ωB97M-V//ωB97X-D3(BJ) predicts that the gas-phase dissociation TaF5(PMe3)⁺ (in loosely held pieces) → TaF4(PMe3)⁺ + F (remark: not checked against measurements) has an energy of dissociation at 0 K of 3.55 eV.

HISS predicts that an O vacancy with added 2 H near the interface of amorphous HfO2 on amorphous InGaZn4O7 (0.6 Å into the amorphous InGaZn4O7 from interface 1) (remark: one site in one model; a nearby site is lower; a lower state of another sort isn't counted; includes a wider rearrangement of the stack; a lower structure may be missing; not checked against measurements) has an Eb relative to 2 free H atoms (positive if bound), at fixed charge q = +2 of 5.30 eV and an Eb relative to 2 free H atoms (positive if bound), EF at the CBM of a-InGaZn4O7 of 5.30 eV.

r²SCAN with semicore states predicts that an O atom (bonded to 1 In and 3 Zn at 1.91 to 2.13 Å) in amorphous In-Ga-Zn oxide (In:Ga:Zn = 1:1:4) (defect-free, quenched sample 4) (remark: such values missed their lab check; a learned potential made the glass) has a ¹⁷O C_Q of 3.08 MHz.

scalar-relativistic CCSD(T) gives a two-atom system of uncharged Sc and Rb in free space (state: lowest found, energy reference: free atoms) (remark: not checked against measurements) an interatomic potential energy U(r) at r = 0.4 Å of 2662.0 eV, an interatomic potential energy U(r) at r = 0.45 Å of 1877.6 eV, an interatomic potential energy U(r) at r = 0.5 Å of 1368.3 eV, an interatomic potential energy U(r) at r = 0.6 Å of 793.5 eV, an interatomic potential energy U(r) at r = 0.7 Å of 497.5 eV and an interatomic potential energy U(r) at r = 0.8 Å of 321.2 eV.

r²SCAN+rVV10 predicts that the reaction O-H* + butanal → O-(butanal·H)* on amorphous Al2O3 with 7.2 OH/nm² (surface cell area 1.11 nm²) (remark: this method missed its lab check on barriers; one patch of a glass that a learned potential made; other bonds change too; the slab has a lower form) has a transition-state energy referenced to the reactants at infinite separation of -0.19 eV.

CCSD(T)//ωB97X-D3(BJ) predicts that the gas-phase dissociative electron attachment e⁻ + NClBr2 → NClBr + Br⁻ (remark: not checked against measurements) has a thermochemical threshold Eth(0 K) of -2.15 eV.

PBEsol + dilute-defect thermodynamics with r²SCAN vibrations predicts that Hf on Al's site paired with interstitial Al in Al3Hf (I4/mmm) (lowest such form found, D022 structure) (remark: not checked against measurements) has a base-10 logarithm of the equilibrium number of defects per lattice site at 400 °C in the stoichiometric compound of -16.0, a log10 of the equilibrium defect concentration per lattice site at 400 °C with 0.2 at.% excess Al of -23.6 and a log10 of the equilibrium defect concentration per lattice site at 400 °C with 0.2 at.% excess Hf of -11.4.

r²SCAN+rVV10 gives the etch step *OH + *OH → *O + H2O(g) (H2O forming from OH and a neighbouring OH; once the site has reacted with 2 HF) on pristine tetragonal SrTiO3(001) with TiO2 termination (1.21 nm² supercell) an oxygen-hydrogen distance in the transition-state geometry, for the bond that forms of 1.09 Å, an O-H separation at the saddle point (bond broken in the reaction) of 1.41 Å, an O-Sr interatomic distance at the saddle point, shorter of two bonds the reaction breaks of 2.92 Å, a r‡(O-Sr), longer of two cleaved bonds of 3.28 Å, an O-Ti interatomic distance at the saddle point, shorter of two bonds the reaction breaks of 2.23 Å and a r‡(O-Ti), longer of two cleaved bonds of 2.36 Å.

optB88-vdW//rev-vdW-DF2 gives the decomposition of chemisorbed or physisorbed AlCl2F to surface-bound AlClF and Cl on Al/Rh-terminated RhAl(110) (remark: this method puts whole depositions too far uphill) a reaction energy with each species adsorbed separately of -0.07 eV.

r2SCAN predicts that an In atom (with a share of the trapped electrons; neighbours O at 2.08, 2.11, 2.21 and 2.42 Å; nearest metal In at 2.91 Å; 3.49 Å from the defect) at interstitial H (charge -1; as a hydroxyl; nearest metals Ga at 2.4 Å, In at 2.4 Å, Zn at 2.6 Å, In at 2.8 Å and In at 3.1 Å) in amorphous In-Ga-Zn-O (In:Ga:Zn = 10:1:1) (remark: such values missed their lab check, which had only other elements; a learned potential made the glass; metals trap two of the electrons, and in HSE06 such forms are almost never as stable as charge +1; includes a lasting rearrangement of the glass; the sign means little, as η is near 1) has a QCC C_Q for In-115 of 113 MHz and a quadrupole asymmetry parameter η of 1.

HSE06 on r²SCAN geometries gives an O atom (bonded to 2 In and 2 Zn; 3.03 Å from the defect) at an O vacancy holding two H (charge +2; as one H on metal and a hydroxyl; the missing O was bonded to 2 In and 2 Zn; nearest metals Zn at 1.9 Å, In at 2.2 Å, In at 2.2 Å, Zn at 2.6 Å and Zn at 3.5 Å) in amorphous In-Ga-Zn-O (In:Ga:Zn = 2:1:1) (remark: such values missed their lab check; a learned potential made the glass) a ¹⁷O C_Q of 1.28 MHz.

PBEsol ΔSCF on r²SCAN geometries predicts that a W atom (bonded to 1 N at 1.97 Å, 1 O at 2.09 Å and 8 W at 2.75 to 3.29 Å; bonded to the added N; in the electrode's outer plane) at interstitial N (1.7 Å into the monoclinic HfO2(010) from the electrode's outer plane) in a stack of W(110)/m-HfO2(010)/W(110) stack with 5.6 extra O atoms per nm² (remark: atoms' shifts narrowly missed their lab check; one small model of the interface; atoms move off their sites) has a W 4f core-level shift (CLS) referenced to the same atom in the defect-free cell of 0.37 eV, an initial-state part of the defect-induced W 4f BE shift (same atom, with vs. without the defect) of 0.32 eV and a screening part of the defect-induced W 4f core-level shift (same atom, with vs. without the defect) of 0.05 eV.

transition-state theory on RPBE//r²SCAN+rVV10 gives the etch step (*O)SiF3 + CF2(g) → SiF3-CF2-*O (CF2 inserting into the Si-O back bond; once the site has reacted with 1 HF) on fluorine-terminated (0001) surface of α-quartz SiO2 (9.7 F atoms per nm²) (cell area 1.44 nm²) (remark: r2SCAN+rVV10 missed its lab check on barriers) a log10 of the reaction rate per free site in s⁻¹ from the gas phase at 1 Torr and 25 °C of -28.8, a log10 of the reaction rate per free site in s⁻¹ from the gas phase at 1 Torr and 250 °C of -16.3 and a log10 of the reaction rate per free site in s⁻¹ from the gas phase at 1 Torr and 600 °C of -9.5.

ωB97M-V/SMD//B3LYP-D4 gives the aqueous cleavage of the Si-O bond of SiF3-OSiF3 (a cluster model of SiO2) by F⁻ (3 further explicit waters, etchant at 1 mol/L, associative path) (remark: this method missed its lab check) a Gibbs free energy of the first intermediate (adduct) relative to the separated reactants at 25 °C of -52.0 kJ/mol, a G_rel(TS2) at 25 °C (Si–O bond making, isolated reactants = 0) of -39.7 kJ/mol, a ΔG of the second intermediate vs. separated reactants (adduct, 25 °C) of -64.4 kJ/mol, a Gibbs free energy at 25 °C of the 3rd activated complex (Si-O bond scission plus 3 hydrogen transfers) minus that of the isolated reactants of -23.3 kJ/mol and a G(product complex) − G(separated reactants) at 25 °C of -49.8 kJ/mol.

r²SCAN+rVV10 gives one H2O molecule in amorphous organosilicate dielectric (SiCOH) averaging 0.67 methyl groups per silicon atom (simulated as Si27C18O45H54) (at the transition state in the bottleneck of one cell, centered 2.37 Å from the nearest atom of the unperturbed glass, shortest contact H···H 2.08 Å) (remark: the glass is a bond-switching model; a lower path may be missing) a sum of the net Bader charges of the molecule's atoms of -0.01 e, a largest bond distance within the molecule of 0.966 Å, a largest shift in position of a host atom of 0.30 Å and a host strain energy of 0.03 eV.

HSE06 gives polar orthorhombic (Pca21) ZrO2 with Yb on 6.25% of the cation sites and compensating vacancies on 1.56% of the O sites (fully relaxed Zr30Yb2O63 supercell, one special quasi-random structure) (remark: not checked against measurements) an a lattice parameter of 5.275 Å, a unit-cell edge b of 5.070 Å and a lattice parameter c of 5.108 Å.

r²SCAN+rVV10 predicts that a slab model of the orthorhombic Pca21 HfO2 (111) surface (free-standing, 8 cation layers) (c as the polar axis, uptake of 4 H2O per surface in a 45 Å² cell) (remark: not checked against measurements) has a bulk energy difference ΔE, parent phase minus monoclinic (P21/c) phase of 44.8 meV per cation.

r2SCAN predicts that P_Mo at the (211) twin boundary in C11b MoSi2 (areal solute density 1/0.85 nm⁻²) (remark: not checked against measurements) has a change in ideal work of separation per segregant atom, Rice-Wang thermodynamic model, segregant at its most favourable site on either fracture surface (negative if embrittling) of -2.72 eV, a change in work of separation per area, solute in the most favourable surface site on either side of the fracture of -0.51 J/m2 and a fracture-surface segregation energy, lowest over the sites of both surfaces, relative to substitutional solute in bulk MoSi2 (negative = attractive) of -5.26 eV.

ωB97M(2)//PBE0-D3(BJ) gives the gas-phase reaction Rh(MeCp)(CO)2 → Rh(MeCp)(CO) + CO (remark: not checked against measurements; a ground state's spin is unsure) a bond dissociation enthalpy (BDE) at 298 K of 231.1 kJ/mol.

harmonic transition-state theory on rev-vdW-DF2 predicts that the reaction CH2C(O)CHC(C)O* → CH2C(CH)O* + CCO* on Ru(10-11) (remark: this method missed its lab check on barriers) has a base-10 logarithm of the forward reaction rate constant in s⁻¹ at 200 °C of 3.1, a base-10 logarithm of the forward reaction rate constant in s⁻¹ at 300 °C of 5.1, a base-10 logarithm of the forward reaction rate constant in s⁻¹ at 400 °C of 6.5 and a log10 of the reverse reaction rate per site in s⁻¹ at unit coverages and 300 °C of 3.5.

rev-vdW-DF2 predicts that O-doped Rh(100) (one substitutional O in the topmost layer) (off-site relaxation of O) has a height h of O above the top atoms of the bare surface of 0.96 Å, an off-center displacement of O of 2.31 Å, a shortest d(O–Rh) of 1.99 Å, a Bader charge on O of -0.77 e and a maximum displacement of the host atoms of 0.12 Å.

HSE06 on r²SCAN+rVV10 geometries gives a 5-layer stack of BN in Ab Bc Ab Bc Cb stacking (atomic planes listed from the bottom, A/B/C for anions and a/b/c for cations) (remark: not checked against measurements) a mean electrostatic potential at the atomic positions in layer 2 referenced to that in layer 1 (bottom layer counted first) of 129.6 mV, a mean electrostatic potential at the atomic positions in layer 3 referenced to that in layer 2 (bottom layer counted first) of -110.1 mV, a mean electrostatic potential at the atomic positions in layer 4 referenced to that in layer 3 (bottom layer counted first) of 112.6 mV and a mean electrostatic potential at the atomic positions in layer 5 referenced to that in layer 4 (bottom layer counted first) of -18.7 mV.

r²SCAN+rVV10 gives the reaction SiH2CH3* + H* → SiH2* + CH4(g) (elimination from an adsorbed fragment; the group's CH3 leaves with the other site's H) at neighbouring atoms of two dimers in one row (Si-SiH2CH3 and Si-H) on H-terminated Si(001)-(2×1) except at the reaction site (2.36 nm² supercell) (remark: the path's product lies well above the lowest) a ΔE_ZPE of the reaction, with the products at infinite separation of -0.01 eV.

HSE06-D3(BJ)//r²SCAN+rVV10 with a CCSD(T) cluster correction predicts that the reaction GeH3* + H* → GeH2* + H2(g) (elimination from an adsorbed fragment; the group's H leaves with the other site's H) at two bonded surface atoms (Ge-GeH3 and Ge-H) on H/Si(110) surface, H-covered everywhere but the reaction site (1.25 nm² supercell) (remark: not checked against measurements; may be too high, as the path was followed without spin; the path's product lies well above the lowest) has a barrier for the back reaction of the adsorbed products of 0.29 eV.

ωB97M-V//ωB97X-D3(BJ) gives the gas-phase reaction Hf(CH3O)(MeCp)2(CH3) + cyclo[NHSiH2NHSiH2] → Hf(NHSiH2NHSiH2CH3)(CH3O)(MeCp)2 (second reactant: a molecular model of a silazane ring of two Si; surface modeled: silicon nitride) (remark: not checked against measurements; a structure keeps a stray imaginary mode) an enthalpy change of the reaction at 298 K of -141.4 kJ/mol, a reaction Gibbs energy ΔrG at 100 °C and 1 bar of -74.0 kJ/mol, a reaction Gibbs energy ΔrG at 200 °C and 1 bar of -55.1 kJ/mol, a reaction Gibbs energy ΔrG at 300 °C and 1 bar of -36.2 kJ/mol and a reaction Gibbs energy ΔrG at 400 °C and 1 bar of -17.4 kJ/mol.

LAK on r²SCAN geometries predicts that an O atom (of a hydroxyl; neighbours Ga at 1.82 Å (which has 4 O), In at 2.24 Å (6 O); H at 1.006 Å; 1.01 Å from the defect) at interstitial H (charge -1; as a hydroxyl; nearest metals Ga at 2.4 Å, In at 2.5 Å, In at 2.6 Å, In at 2.8 Å and Ga at 3.0 Å) in amorphous InGaZnO4 with a low mass density of 4.75 g cm⁻³ (remark: such values missed their lab check; a learned potential made the glass; it may ionize in a larger cell; metals trap two of the electrons, and in HSE06 such forms are almost never as stable as charge +1) has a ¹⁷O C_Q of 5.30 MHz and a quadrupole asymmetry parameter η of 0.86.

r2SCAN predicts that SnS-structured monolayer SnSe (+1% biaxial strain, nonpolar reference structure in the polar cell) (remark: not checked against measurements) has a ΔE vs. the polar structure of 187.21 meV per 4-atom cell.

r²SCAN+rVV10 gives bare Al(111) following nitrogen adsorption, 14.5 × 10¹⁴ cm⁻² N added (0.83 nm² supercell) (remark: a rebuilt layer, which a real surface needn't reach) a mean atoms-in-molecules (AIM) charge by Bader partitioning for added N with Al coordination number 3 of -2.46 e and a r(N-Al), average bond length for added N atoms bonded to 3 Al of 1.785 Å.

a collision-limit estimate on r²SCAN-D4//PBE0-D3(BJ) predicts that the gas-phase reaction ScCl2(NEtMe) → ScCl2 + NEtMe (remark: not checked against measurements) has a log10 of the upper limit to the high-pressure-limit rate constant (s⁻¹) at 200 °C of -20.3, a log10 of the upper limit to the high-pressure-limit rate constant (s⁻¹) at 300 °C of -13.4 and a log10 of the upper limit to the high-pressure-limit rate constant (s⁻¹) at 400 °C of -8.6.

PBEsol gives PdSbSe (P213) (r2SCAN structure) an areal ballistic conductance for transport normal to the (001) plane of 0.331 ×10¹⁵ S/m², an areal ballistic conductance for transport normal to the (110) plane of 0.309 ×10¹⁵ S/m² and an areal ballistic conductance for transport normal to the (111) plane of 0.314 ×10¹⁵ S/m².

rev-vdW-DF2 gives SiH3SiH2 on Cl-precovered Mo(110) (8.9 Cl/nm²) (supercell area of 1.12 nm²) (remark: this method missed its lab check on clean surfaces; an adsorbed state may be short-lived) a formation energy relative to SiH4(g) and H2(g) of -0.03 eV and a ΔΔE_ads vs. clean surface (positive = weaker binding) of 2.22 eV.

harmonic transition-state theory on rev-vdW-DF2 gives the reaction NH2* + O* → NH* + OH* on Al/Ir-terminated IrAl(110) (remark: this method missed its lab check on barriers) a base-10 logarithm of the per-site forward rate constant in s⁻¹ at 200 °C and unit coverages of 3.7, a base-10 logarithm of the per-site forward rate constant in s⁻¹ at 300 °C and unit coverages of 5.3, a base-10 logarithm of the per-site forward rate constant in s⁻¹ at 400 °C and unit coverages of 6.5 and a log10 of the reverse reaction rate per site in s⁻¹ at unit coverages and 300 °C of 6.3.